DFT results

Q: What does r²SCAN give for the indium gallium aluminum phosphide InGa3AlP5 in R3m, #160 (+2.25% biaxial strain in the (0001) plane)?
A: The volume is 22.1 A^3/atom.

Task: estimate the GGA-PBEsol result for Cd6S2Se3Te in P31m, #157 (+2.4% uniaxial strain along [0001], other dimensions held).
Answer: average nearest-neighbor distance ⟨dNN⟩ 2.610 Å, shortest bond length from Se to its first coordination sphere 2.651 Å and maximum first-shell bond length around selenium 2.673 Å